Calculated properties

Calculations on an antiparallel Bi₂Se₃/InSe heterobilayer with AbbA AcBaC stacking (Bi₂Se₃ on top) (sites lettered from the bottom, anions in capitals, strained to a common lattice) with DFT (LDA) (remark: not checked against measurements) yield an energy relative to AbbA BaCbA stacking of 80.67 meV per unit cell, a d_int (distance between the layers' facing atomic planes) of 3.544 Å and an electrostatic potential step Δφ across the slab (vacuum above minus below) of -64.5 mV.

Calculations on the gas-phase dissociative electron attachment e⁻ + MoMeCl3 → MoCl3⁻ + CH3 with B2GP-PLYP-D3(BJ)//ωB97X-D3(BJ) (remark: not checked against measurements) yield a thermodynamic threshold (T = 0 K) of -0.07 eV.